Simulation summary

(100)-oriented TaNbC2 surface (space group C2/m), 11.1 Å thick film by GGA-PBE → average nearest-neighbour interatomic distance 2.179 angstrom, film thickness measured between the outermost atomic centers 9.567 angstrom, minimum distance between any two atoms 2.092 angstrom
gray arsenic (space group R-3m), two-dimensional (2D) nanosheet, N = 3 layers by rev-vdW-DF2 → average nearest-neighbour interatomic distance 2.538 angstrom, vertical height h between the lowest and highest atoms 8.558 angstrom, avg. interlayer spacing 3.607 angstrom
(010)-oriented In2Al2N3As surface (space group Cm), 8.8 Å thick film by GGA-PBEsol → average nearest-neighbour interatomic distance 2.001 angstrom, film thickness measured between the outermost atomic centers 8.504 angstrom, minimum distance between any two atoms 1.783 angstrom
(001)-oriented B32 sodium thallide surface, 11.2 Å thick film by GGA-PBEsol → average nearest-neighbour interatomic distance 3.234 angstrom, film thickness measured between the outermost atomic centers 10.07 angstrom, minimum distance between any two atoms 3.168 angstrom
(11-20)-oriented BeMgO2 surface (space group P3m1), 9.1 Å thick film by GGA-PBE → average nearest-neighbour interatomic distance 1.681 angstrom, film thickness measured between the outermost atomic centers 7.855 angstrom, minimum distance between any two atoms 1.546 angstrom
TaWGeSi3 (space group Amm2), (010) surface, 9.2 Å film by GGA-PBEsol → average nearest-neighbour interatomic distance 2.581 angstrom, film thickness measured between the outermost atomic centers 7.286 angstrom, minimum distance between any two atoms 2.493 angstrom
AlCu, (110) thin film, ~14 Å thick, outermost Al replaced by Ga by GGA-PBEsol → average nearest-neighbour interatomic distance 2.545 angstrom, vertical height h between the lowest and highest atoms 12.54 angstrom, first-neighbor distance from a substitutional site to the film's host atoms 2.601 angstrom
(100)-oriented Fe4Ni surface (space group C2/m), 11.6 Å thick film by GGA-PBE → average nearest-neighbour interatomic distance 2.424 angstrom, film thickness measured between the outermost atomic centers 10.36 angstrom, minimum distance between any two atoms 2.370 angstrom
(010)-oriented InGaN2 surface (space group Pmc21), 11.7 Å thick film by GGA-PBEsol → average nearest-neighbour interatomic distance 1.978 angstrom, film thickness measured between the outermost atomic centers 9.578 angstrom, minimum distance between any two atoms 1.932 angstrom
(010)-oriented B33 ZrNi surface, 19.7 Å thick film by r²SCAN → average nearest-neighbour interatomic distance 2.631 angstrom, film thickness measured between the outermost atomic centers 17.68 angstrom, minimum distance between any two atoms 2.590 angstrom
HfMoSi (space group Pnma), (001) surface, 4.1 Å film by GGA-PBE → average nearest-neighbour interatomic distance 2.589 angstrom, film thickness measured between the outermost atomic centers 2.414 angstrom, minimum distance between any two atoms 2.506 angstrom
niobium, (001) thin film, ~12 Å thick, outermost Nb replaced by Mo by GGA-PBE → average nearest-neighbour interatomic distance 2.746 angstrom, vertical height h between the lowest and highest atoms 9.299 angstrom, first-neighbor distance from a substitutional site to the film's host atoms 2.675 angstrom